Simulation summary

| Compound | Space group | System | Method | Mean N 1s BE (with core hole) [eV] | Site-to-site spread in N 1s binding energy (max − min) [eV] |
|---|---|---|---|---|---|
| ZnGa2GeN4 | Pmn21 | element: N | r2SCAN, with a core hole | 395.78 | 0.04 |